* Zn4SeTe3 (space group P-43m), neutral Zn interstitial, 32-atom cell: RS-DDH theoretical maximum gap around the Fermi energy 1.247 eV, theoretical energy separation between the highest filled and lowest empty states 0.288 eV
* InGa6P2As5 (space group Imm2, orthorhombic), Al on the Ga site (site 5 of 6), 1 in 12: r²SCAN+D3(BJ) theoretical maximum gap around the Fermi energy 1.138 eV, theoretical energy separation between the highest filled and lowest empty states 1.138 eV